First-principles data

crystal & system & functional & remark & result \\
\hline
thermal ALD of Rh on Rh(111) from Rh(CH2CHCH2)3, then HCOOH & doses: 10 Pa for 2 s then 100 Pa for 10 s, with 5 s purges & a mean-field microkinetic model on optB88-vdW//rev-vdW-DF2 (worse than guessing on published processes) & this model missed its lab check; the model has no sink for the precursor's carbon, so any that stays limits growth; no growth of Rh, with solid C favoured; that may be false, as this functional puts deposition too far uphill & net Rh growth per cycle (100 °C) 0.00 atoms/nm²; net Rh growth per cycle (200 °C) 0.00 atoms/nm² \\
thermal ALD of RhSi on Si-terminated MnP-type RhSi(011) (axes b < a < c) from Rh(Me-amd)(CO)2, then SiCl4, then H2 & doses: 10 Pa for 2 s then 100 Pa for 10 s then 100 Pa for 10 s, with 5 s purges, Me-amd: N,N'-dimethylacetamidinate & a mean-field microkinetic model on optB88-vdW//rev-vdW-DF2 (worse than guessing on published processes) & this model missed its lab check; growth from the precursor alone may be false; the precursor already loosens a ligand as it lands; the model has no sink for the precursor's carbon, so any that stays limits growth; no growth of RhSi, with solid Si3N4 favoured; that may be false, as this functional puts deposition too far uphill; not yet steady & net Rh growth per cycle (100 °C) 0.031 atoms/nm²; net Si growth per cycle (100 °C) 0.0066 atoms/nm² \\